DFT results

compound  system  theory  remark  quadrupole coupling C_Q of ⁶⁷Zn [MHz]
amorphous In-Ga-Zn oxide (In:Ga:Zn = 5:1:3)  Zn atom (bonded to 5 O; 3.52 Å from the defect) at an O vacancy (charge +2; the missing O was bonded to 3 In; nearest metals In at 2.1 Å, In at 2.4 Å, In at 2.5 Å, Ga at 3.1 Å and Zn at 3.5 Å)  LAK on r2SCAN geometries  such values missed their lab check; a learned potential made the glass  20.4